Computed values

amorphous SiO2 with 4.1 OH per nm², reaction O-[C10H23Si]* + HfCl4 → O-HfCl3* + [C10H23Si]Cl at a full inhibitor layer of (dimethylamino)dimethyl(octyl)silane (bound by SiMe2(nOct)(NMe2) + H* → SiC10H23* + C2H7N; 2.8 per nm²), less one molecule per cell,, 1.45 nm² cell | HSE06-D3(BJ)//r²SCAN+rVV10 (remark: not checked against measurements; an unconfirmed saddle; one patch of a glass that a learned potential made; the reference layer relaxed to a lower form; the slab has a lower form) | transition-state energy relative to the separated reactants 1.17 eV | activation energy E_a referenced to the adsorbed state 2.25 eV
amorphous HfO2 with 6.7×10¹⁴ OH/cm², reaction Hf(NMe2)4 → HfC8H24N4(H)* (in which the surface's O-H bond parts, with what it took from the surface in brackets; Hf(NMe2)4 = tetrakis(dimethylamido)hafnium) at a full inhibitor layer of HCOOH (bound by HCOOH + OH* → CHO2* + H2O; 6.7 per nm²), less one molecule per cell,, in-plane cell area 1.19 nm² | rev-vdW-DF2//r²SCAN+rVV10 (remark: not checked against measurements; an unconfirmed saddle; one patch of a glass that a learned potential made) | transition-state energy relative to the separated reactants -0.08 eV | activation energy E_a referenced to the adsorbed state 0.97 eV
silicon (100)-(2×1) surface in which every dimer carries one OH group and one hydrogen atom (OH always on the same side of the row), reaction O-H* + MoCl5 → O-MoCl4* + HCl, in-plane cell area 1.18 nm² | optB88-vdW//r²SCAN+rVV10 (remark: r2SCAN+rVV10 missed its lab check on barriers; other bonds change too) | transition-state energy relative to the separated reactants -1.02 eV
bare Cu(111), reaction HfCp(NMe2)3 → Hf(C5H5)(NMe2)2* + NMe2* (HfCp(NMe2)3 = (cyclopentadienyl)tris(dimethylamido)hafnium) at a full inhibitor layer of isopropanol (bound by iPrOH → C3H7O* + ½ H2; 3.4 per nm²), 1.48 nm² cell | r²SCAN+rVV10 (remark: not checked against measurements; the inhibitors move aside, over an unknown barrier) | transition-state energy relative to the separated reactants 1.71 eV | activation energy E_a referenced to the adsorbed state 2.37 eV | E_TS(inhibited) − E_TS(uninhibited), each at its best site 2.48 eV | reaction energy before product desorption, relative to the separated reactants 1.34 eV
clean W(110) surface, reaction Mo(NtBu)2(NMe2)2 → Mo(NtBu)(NMe2)2* + NtBu* (Mo(NtBu)2(NMe2)2 = bis(tert-butylimido)bis(dimethylamido)molybdenum) at a full inhibitor layer of butanethiol (bound by BuSH → C4H9S* + ½ H2; 6.1 per nm²), in-plane cell area 1.48 nm² | rev-vdW-DF2//r²SCAN+rVV10 (remark: not checked against measurements; a surface atom is drawn up, over an unknown barrier; the top may be a constrained point on the way into the layer) | transition-state energy relative to the separated reactants 9.11 eV | E_TS(inhibited) − E_TS(uninhibited), each at its best site 13.56 eV
bare TiN(100) surface, reaction [CH3O3S]* + Mo(CO)6 → [CH3O3S]Mo(CO)5* + CO at a full inhibitor layer of methanesulfonic acid (bound by MeSO3H → CH3SO3* + ½ H2; 5.6 per nm²), in-plane cell area 1.78 nm² | optB88-vdW//r²SCAN+rVV10 (remark: not checked against measurements) | transition-state energy relative to the separated reactants 0.97 eV | activation energy E_a referenced to the adsorbed state 1.44 eV | reaction energy before product desorption, relative to the separated reactants 0.65 eV | reaction energy to the fully separated products, referenced to the separated reactants 0.67 eV
clean Ru(0001) surface, reaction Hf(NMe2)4 → Hf(NMe2)3* + NMe2* (Hf(NMe2)4 = tetrakis(dimethylamido)hafnium) at a full inhibitor layer of benzenethiol (bound by PhSH → C6H5S* + ½ H2; 1.9 per nm²), in-plane cell area 1.57 nm² | optB88-vdW//r²SCAN+rVV10 (remark: not checked against measurements; an unconfirmed saddle; the inhibitors move aside, over an unknown barrier) | transition-state energy relative to the separated reactants 0.95 eV | activation energy E_a referenced to the adsorbed state 1.97 eV | E_TS(inhibited) − E_TS(uninhibited), each at its best site 3.51 eV
clean Co(0001) surface, reaction RuCp2 → C10H9Ru* + H* (by C-H scission; RuCp2 = bis(cyclopentadienyl)ruthenium), in-plane cell area 0.84 nm² | optB88-vdW//r²SCAN+rVV10 (remark: r2SCAN+rVV10 missed its lab check on barriers; a higher saddle may lie on the way) | transition-state energy relative to the separated reactants -0.43 eV